First-principles data

wurtzite AlN (space group P6<sub>3</sub>mc), pair made of a Zr substitutional on Al and a C substitutional on N, charge +1, spin 1/2, about C3v symmetry, nucleus: Al with 3 N at 1.87 to 1.89 Å and 1 C at 1.97 Å, 1.97 Å from the atom with the most spin, mean of 3 alike / r2SCAN on HSE06 geometries / quadrupole coupling eQVzz/h of ²⁷Al: 2.61 MHz / net spin on the atom (in its Voronoi cell): 0.003 electrons